DFT-PBEsol gives BiO₆RuSr₂ in No. 225 (remark: not the ground state) a highest spin magnetic moment among all atomic sites of 1.984 μ_B.